Simulation summary

Sc2S3 in Fddd, No. 70, (0 1 0) facet, 10.3 Å film / r2SCAN meta-GGA / surface energy 0.55 J/m2
LaRhP in P63/mmc, No. 194, (11-20) facet, 4.1 Å film / PET-OMat-S (machine-learned potential) / surface energy 1.21 J/m2
MgPtPdGe in F-43m, No. 216, neutral Pt-site vacancy (VPt), 32-atom cell / v2-sregTM / density of states within about 0.4 eV of the Fermi level 0.438 states/eV per atom
RhPd3 in Pm-3m, neutral Rh vacancy, 32-atom cell, Rh-rich / DFT (PBEsol) / formation energy 1.18 eV
ordered Ge0.8Si0.2 in C2/m, No. 12, (1 0 0) facet, 17.2 Å film, hydrogen-capped / r2SCAN meta-GGA / surface energy relative to the bulk and H2 molecules 0.473 J/m²
Nb3Te4 in P63/m, No. 176, Au-on-Nb substitution (AuNb), 1 in 12 / r²SCAN+D3(BJ) / density of states within about 0.4 eV of the Fermi level 0.396 states/eV per atom
ordered BaAg2Ga1.5Al0.5 in C222, No. 21, In-on-Ag substitution (InAg) (site 1 of 3), 1 in 12 / MS-PBEl / density of states within about 0.4 eV of the Fermi level 0.530 states/eV per atom
RhCu7 in Fm-3m, No. 225, neutral N interstitial defect (N_i), 32-atom cell / r2SCAN meta-GGA / density of states within about 0.4 eV of the Fermi level 0.363 states/eV per atom
FeVO4 in Pnc2, No. 30 / r²SCAN+rVV10 (remark: not the ground state) / calculated widest gap near the Fermi level 0.869 eV / calculated gap between filled and empty levels 0.869 eV; vs expt.: FeVO4 (phase I, P-1): band gap = 2.1 eV
SrAgF4 in I4/mcm / SevenNet-l3i5 (machine-learned potential) / bulk modulus 55 GPa
ordered GaSe0.5S0.5 in P2/m, No. 10, ultrathin sheet, 2 layers / MS0 / ionization energy 5.83 eV
Fe3Co2Ni3 in P4mm, (110) surface, 8.6 Å film / GAM (remark: doubtful: it includes the strain energy of another functional's geometry) / surface energy 2.29 J/m2